Simulation summary

gaseous AlCl(NH2), name: amidochloroaluminium / binary-encounter-Bethe (BEB) theory on Hartree-Fock orbitals with an ωB97M-V threshold (remark: this method missed its lab check) / peak electron-impact total ionization cross section (TICS): 8.79 Å²
gaseous SnHI, name: hydridoiodotin / binary-encounter-Bethe (BEB) theory on G0W0 levels//ωB97X-D3(BJ) (remark: this method missed its lab check) / peak electron-impact total ionization cross section (TICS): 11.2 Å²